formula, space group, system, theory, remark, result
hexagonal FeBaO3, -, "yttrium-for-barium substitution (site 2 of 2), on 1 of 6 sublattice sites", PBEsol, -, substitution energy -1.23 eV
Al8PAs3Sb4, R3m, -, TPSS, doubtful: it includes the strain energy of another functional's geometry, enthalpy of formation -0.28 eV per atom
intermetallic CrIr3, P6_3/mmc, -, PBEsol+SOC, -, "near-Fermi-level density of states (DOS, window half-width ≈ 0.4 eV) 0.844 states/eV per atom; largest atomic spin magnetic moment 0.966 μB; highest atom-resolved orbital moment mL in absolute value 0.063 μB"
Hf4S3Se5, Pm, -, HSE06+D3(BJ), -, calculated largest spacing between adjacent energy levels near the Fermi level 1.257 eV; calculated occupied-unoccupied gap 1.257 eV
cesium manganese bromide (Cs2MnBr6), Fm-3m, -, r2SCAN+rVV10, -, largest atomic spin magnetic moment 3.273 μB
Co3C2Se2O10, C2/m, -, r²SCAN, -, unit cell dimension a 9.168 Å; b 6.462 Å; unit-cell edge length c 7.784 Å
zinc molybdenum oxide, -, "cadmium-for-zinc substitution in a sheet, on 1 of 6 sublattice sites", N12, doubtful: it includes the strain energy of another functional's geometry, substitution energy 0.82 eV
VOF2, P21/c, "Cl substituting for O, 1 in 8", HSE06, -, calculated occupied-unoccupied gap 3.176 eV; total spin magnetic moment of the cell 9 μB; largest atomic spin magnetic moment 1.587 μB
Ni3Cu, R-3m, -, r²SCAN, -, "near-Fermi-level density of states (DOS, window half-width ≈ 0.2 eV) 1.068 states/eV per atom; ⟨vF⟩ 3.058 10⁵ m/s; spin polarisation near the Fermi level -71.88 %; largest atomic spin magnetic moment 0.759 μB"
hafnium zirconium nitride (Hf3ZrN2), P-3m1, "oxygen-for-nitrogen substitution (next to 6 Hf), on 1 of 12 sublattice sites", HSE06, -, substitution energy -1.37 eV
Nb3TiC2As2(11-20) slab, P3m1, film thickness 6.5 Å, PBEsol, -, surface energy γ 2.56 J m-2
intermetallic Mo2RuCu, P4mm, -, PBEsol, without LO-TO splitting, maximum zone-center phonon frequency (no LO-TO splitting) 231 cm⁻¹
Ba4SiGe, R-3m, "(11-20) surface, 13.9 Å film", LDA, -, work function Φ 2.67 eV
sodium iodate, Pnma, -, r2SCAN0, -, calculated largest spacing between adjacent energy levels near the Fermi level 6.255 eV; calculated occupied-unoccupied gap 6.255 eV
intermetallic TiHg, -, "(101) slab, ca. 14 Å thick, outermost mercury exchanged for cadmium", WC, doubtful, work function Φ 4.03 eV
Ga3InP2As2, Amm2, "neutral lithium interstitial, 32-site supercell, all Δμ = 0 relative to the elemental phases", r²SCAN, -, E_form 0.42 eV